CrGa2O4 in No. 164 by TASK => magnetic moment 0.53 μB/atom
RuCoAl in No. 63, (001) biaxial strain, ε = -0.8% by optB88-vdW => magnetic moment 0.63 μB/atom
Li3RhO4 in Cmmm, -2% biaxial strain in the (010) plane by revPBE0 => magnetic moment 0.00 μB/atom
Mg3NiO4 in No. 221, +3% axial strain along [110] at fixed cross-section by DD-RSH-CAM => magnetic moment 0.00 μB/atom
MnPt7 in No. 225 by TPSS (remark: not the ground state) => magnetic moment 0.67 μB/atom
NiPtF6 in No. 148, (10-10) biaxial strain, ε = +1.5% by r²SCAN => magnetic moment 0.25 μB/atom [observed: unstrained NiPtF6 (LiSbF6 type, R-3): saturation moment per atom 0.136 μB (4.2 K, magnetization vs 1/H)]
NbCo2Zn in No. 225 by r2SCAN+SOC => magnetic moment 0.26 μB/atom
Mg5NiO6 in No. 12 by PBEsol+SOC => magnetic moment 0.17 μB/atom
paramontroseite VO2 in No. 62, +2% biaxial strain parallel to (001), zero out-of-plane strain by LDA => magnetic moment 0.33 μB/atom
Co2NiFe3 in No. 12 by GGA-PBEsol => magnetic moment 1.96 μB/atom
Sc2TiInO in P4/mmm by LDA => magnetic moment 0.00 μB/atom
CuSiO3 in No. 51, uniaxial strain ∥ [010]: -3% by PBEsol+SOC (remark: not the ground state) => magnetic moment 0.20 μB/atom
NaLi2Ce3S6 in No. 12 by HSE => magnetic moment 0.25 μB/atom
Fe7Pt in No. 229, cell parameters taken from Fe7Ni by WC => magnetic moment 2.23 μB/atom
Hf2CrN3 in Immm by SCAN => magnetic moment 0.42 μB/atom
Ce2AuZnSi2 in No. 187 by GGA-PBEsol => magnetic moment 0.20 μB/atom